Simulation summary

* hcp indium: PBE density of states within about 0.4 eV of the Fermi energy 0.488 states/eV per atom
* tetragonal CoNiIn2 (P4/mmm, no. 123): PBE density of states within about 0.4 eV of the Fermi energy 0.580 states/eV per atom, spin polarisation in the vicinity of the Fermi level -7.90 %, maximum site-projected spin moment 0.600 μ_B
* Hf2Sn2Se4Te3S, sheet: PBEsol density of states within about 0.4 eV of the Fermi energy 0.271 states/eV per atom
* orthorhombic PtPdSi2(100) surface (Pmn2_1, no. 31), 3.6 Å slab: PBE (remark: doubtful) density of states within about 0.4 eV of the Fermi energy 0.547 states/eV per atom
* TlBi2 (P6/mmm): PBE (remark: doubtful) density of states within about 0.4 eV of the Fermi energy 0.439 states/eV per atom
* A15 V3Sn (Pm-3n, no. 223), Pb(Sn) defect, 12.5% Pb doping: PBE (remark: doubtful) density of states within about 0.4 eV of the Fermi energy 1.218 states/eV per atom
* trigonal AuCuSnBi (P3m1, no. 156), neutral V(Cu) defect, 36-atom simulation cell: PBE density of states within about 0.4 eV of the Fermi energy 0.416 states/eV per atom
* trigonal Ge2SiC (P3m1, no. 156), Mg(Si) defect, 1/9 substitution: PBEsol density of states within about 0.4 eV of the Fermi energy 0.191 states/eV per atom
* tetragonal ThIr2Si2 (P4/nmm, no. 129), neutral B(i) defect, 30-atom simulation cell: PBEsol density of states within about 0.4 eV of the Fermi energy 0.396 states/eV per atom
* VNbO4 (I41md): PBE density of states within about 0.4 eV of the Fermi energy 0.361 states/eV per atom, spin polarisation in the vicinity of the Fermi level 87.02 %, maximum site-projected spin moment 1.883 μ_B
* RuCu2Al6 (P-3m1), neutral Cu vacancy, 36-atom cell: SCAN density of states within about 0.4 eV of the Fermi energy 0.345 states/eV per atom
* monoclinic ZrTi5N6 (C2/m, no. 12), neutral V(N) defect (next to 6 Ti), 24-atom simulation cell: PBE density of states within about 0.4 eV of the Fermi energy 0.429 states/eV per atom
* monoclinic CoNiAl2 (P2/m, no. 10): PBE density of states within about 0.4 eV of the Fermi energy 0.735 states/eV per atom, spin polarisation in the vicinity of the Fermi level -33.07 %, maximum site-projected spin moment 0.739 μ_B
* trigonal HfTe2 (hafnium ditelluride) (P-3m1, no. 164): LDA density of states within about 0.4 eV of the Fermi energy 0.290 states/eV per atom
* ThCr2Si2-type YIr2Si2, neutral N(i) defect, 25-atom simulation cell: r²SCAN density of states within about 0.4 eV of the Fermi energy 0.251 states/eV per atom
* Ti (Fm-3m), Hf substituting for Ti, 1 in 27: optB86b-vdW density of states within about 0.4 eV of the Fermi energy 1.634 states/eV per atom
* aurostibite (gold diantimonide): r²SCAN density of states within about 0.4 eV of the Fermi energy 0.403 states/eV per atom
* rhombohedral AuInTe2 (R3m, no. 160), Si(In) defect, 25% Si doping: PBE density of states within about 0.4 eV of the Fermi energy 0.274 states/eV per atom
* trigonal YAl2Ge2 (P-3m1, no. 164), neutral V(Al) defect, 30-atom simulation cell: PBEsol density of states within about 0.4 eV of the Fermi energy 0.250 states/eV per atom
* tetragonal Hf3Ge2 (P4/mbm, no. 127): PBE density of states within about 0.4 eV of the Fermi energy 0.629 states/eV per atom
* tetragonal NiAl7 (I4/mmm, no. 139): WC density of states within about 0.4 eV of the Fermi energy 0.346 states/eV per atom
* trigonal Na2Li (P-3m1, no. 164): PBEsol density of states within about 0.4 eV of the Fermi energy 0.475 states/eV per atom, Drude ħω_p (rms average over x, y and z) 5.770 eV, intraband plasma energy for polarisation parallel to the basal plane 5.857 eV, Drude plasma energy ħω_p along the c axis 5.590 eV, ⟨ρλ⟩ (orientational average) 13.75 10⁻¹⁶ Ω m², ρ_0λ within the basal plane 13.35 10⁻¹⁶ Ω m²
* trigonal Pt2Ge (P31m, no. 157): PBEsol density of states within about 0.4 eV of the Fermi energy 0.222 states/eV per atom
* hexagonal Ti3Ag (P6_3/mmc, no. 194): LDA density of states within about 0.4 eV of the Fermi energy 1.526 states/eV per atom
* rock-salt AlAs (Fm-3m), neutral As vacancy, 54-atom cell: LAK (remark: doubtful) density of states within about 0.4 eV of the Fermi energy 0.239 states/eV per atom
* Au (gold), Ga(Au) defect, 12.5% Ga doping: PBE (remark: doubtful: the k-mesh, or the interpolation on it, may be too coarse) density of states within about 0.4 eV of the Fermi energy 0.321 states/eV per atom
* trigonal Si4Ge3Sn (P3m1, no. 156), P(Sn) defect, 1/4 substitution: PBEsol density of states within about 0.4 eV of the Fermi energy 0.154 states/eV per atom
* hexagonal LuAl3 (P6_3/mmc, no. 194): r²SCAN density of states within about 0.4 eV of the Fermi energy 0.332 states/eV per atom
* trigonal Pd2Si (palladium silicide) (P31m, no. 157), Al(Si) defect (site 2 of 2), 1/9 substitution: PBE+rVV10L density of states within about 0.4 eV of the Fermi energy 0.267 states/eV per atom
* triclinic Al4B4As5PSb2 (P1, no. 1): PBEsol density of states within about 0.4 eV of the Fermi energy 0.135 states/eV per atom, Al2B2As3Sb–Al2B2P3Sb mixing energy (Cm endmembers as reference) 4.138 meV per atom
* trigonal Pt3S2Se4 (P3m1, no. 156), neutral V(S) defect (site 1 of 2), 36-atom simulation cell: LDA density of states within about 0.4 eV of the Fermi energy 0.267 states/eV per atom
* trigonal TaWSe2Te2 (P3m1, no. 156), neutral Te(i) defect, 24-atom simulation cell: SCAN (remark: doubtful: the cells may differ in a second way, such as a distortion that only some of them made, so their differences needn't come from the stated change) density of states within about 0.4 eV of the Fermi energy 0.166 states/eV per atom